First-principles data

Q: What does DFT-r2SCAN give for CaPtAl in #129?
A: The calculated band gap Eg is 0.0 eV.

Q: What does rev-vdW-DF2 give for C substituting for N in PdCu3N in Pm-3m (1 in 8)?
A: The density of states N(E) averaged over approximately EF ± 0.4 eV is 0.137 states/eV per atom.

Q: What does N12 give for the (100) surface of CaAuBi2 in I4/mmm (11.7 Å film)?
A: The density of states N(E) averaged over approximately EF ± 0.2 eV is 0.488 states/eV per atom.

Q: What does DFT-r2SCAN give for Hf3Si2 in #127?
A: The V/N is 18 Å^3/atom.

Task: estimate the vdW-DF2 result for AgCu9 in P4/mmm.
Answer: calculated band gap Eg 0.0 eV

Q: What does DFT-r2SCAN give for a neutral Al vacancy (V_{Al}) (site 5 of 5) in Pt2Cu4Al9 in #146 (30-atom cell, from the pure elements)?
A: The E_form is 1.4 eV.

Task: estimate the DFT-PBEsol result for beta-B2O3(010) surface (6.9 Å film).
Answer: surface energy γ 0.7 J/m²
In the lab, B2O3 (phase not stated) shows a mean surface energy of 0.096 J/m² (solid).

Task: estimate the rVV10 result for a neutral Nb vacancy (V_{Nb}) in NbMoS2Se2 in #2 (24-atom cell) (remark: doubtful: it relaxed to a cell whose proportions differ from the given one's by over 8%).
Answer: density of states N(E) averaged over approximately EF ± 0.4 eV 0.470 states/eV per atom

Task: estimate the OFR2 result for a neutral In vacancy (V_{In}) (site 1 of 2) in ScInGaN3 in #5 (36-atom cell, from the pure elements) (remark: doubtful: it includes the strain energy of another functional's geometry).
Answer: E_form 4.6 eV

Q: What does r²SCAN+D3(BJ)-ATM give for Ti5Ge3 in Fmmm?
A: The density of states N(E) averaged over approximately EF ± 0.4 eV is 0.968 states/eV per atom.

Task: estimate the DFT-HSE06 result for a P-on-O substitution (P_{O}) (3-fold site) in M-fergusonite LuNbO4 (1 in 16).
Answer: a 7.142 angstrom, cell length b 11.17 angstrom, unit cell dimension c 5.146 angstrom, average distance from the dopant site to its nearest neighbor 2.397 angstrom and change in cell volume per atom 5.398 %

Task: estimate the MACE-MPA-0 (machine-learned potential) result for V4Rh4Co in I4/mmm.
Answer: frequency of the lowest Γ-point optical mode (negative values denote imaginary frequencies) 89.61 cm-1

Q: What does rev-vdW-DF2 give for Ag2BrCl3 in #6?
A: The V/N is 25 Å^3/atom.

Task: estimate the DFT-HSE06 result for CaLa2Ni2(100) surface in #65 (6.2 Å film) (remark: doubtful: it includes the strain energy of another functional's geometry).
Answer: surface energy γ 0.8 J/m²

Q: What does r²SCAN+rVV10 give for a neutral O vacancy (V_{O}) in a sheet of CaPb2O2Cl2 (35-atom cell)?
A: The EA is 3.0 eV.

Q: What does DFT-r2SCAN give for Sr4Cd2BiSb3 in #8?
A: The V/N is 34 Å^3/atom.